DFT results

* reaction (CH3)2NNH2* → N(CH3)2* + NH2* on Mo(110) precovered with 4.5 N(CH3)2 per nm², slab cell with a surface area of 1.12 nm²: harmonic transition-state theory on r2SCAN+rVV10//rev-vdW-DF2 (remark: the same calculation in rev-vdW-DF2 missed its lab check on clean surfaces' barriers; the layer rearranges into a higher form than its reference, and a lower one may exist; any barrier to entering the layer is left out; only an estimate, as no saddle converged; may be too fast, as any rise to the separated fragments isn't counted) log10 of the probability of reaction per impinging gas molecule at 300 °C, provided the layer does not block it -4.4
* step Ru(acac)3* → Ru(CH3C(O)CHC(CH2)O)(acac)2* + H* on the (10-15) face of ruthenium precovered by 5.9 CO adsorbates per nm², 1.69 nm² cell, acac: acetylacetonate: harmonic transition-state theory on optB88-vdW//rev-vdW-DF2 (remark: the same calculation in rev-vdW-DF2 missed its lab check on clean surfaces' barriers; any barrier to entering the layer is left out; may be too fast, as any rise to the separated fragments isn't counted) log10 of the probability of reaction per impinging gas molecule at 300 °C, provided the layer does not block it 0.0
* the reaction N2H4* → 2 NH2* on Rh(111) precovered with 1.9 (EtCp) per nm², 1.57 nm² cell: harmonic transition-state theory on rev-vdW-DF2 (remark: this method missed its lab check on clean surfaces' barriers; any barrier to entering the layer is left out) log10 of the probability of reaction per impinging gas molecule at 300 °C, provided the layer does not block it 0.0
* HCHO* dissociation to CH2* + O* on CH2CHCH2/Ir(111) with 2.9 CH2CHCH2 species/nm², slab cell with a surface area of 1.03 nm²: harmonic transition-state theory on RPBE//rev-vdW-DF2 (remark: any barrier to entering the layer is left out) log10 of the probability of reaction per impinging gas molecule at 300 °C, provided the layer does not block it -14.6
* reaction Co(tmeda)Cl2* → Co(CH3N(CH2)CH2CH2N(CH3)CH3)Cl2* + H* on Co/Si-terminated CoSi(100) precovered with 2.6 N(CH3)2 per nm², 1.56 nm² cell, tmeda: tetramethylethylenediamine: harmonic transition-state theory on r2SCAN+rVV10//rev-vdW-DF2 (remark: the same calculation in rev-vdW-DF2 missed its lab check on clean surfaces' barriers; the barrier may be far too high, as the path may not begin at the reactant's lowest pose; any barrier to entering the layer is left out; the slab's lower magnetic state isn't used; may be too fast, as any rise to the separated fragments isn't counted) log10 of the probability of reaction per impinging gas molecule at 300 °C, provided the layer does not block it -5.8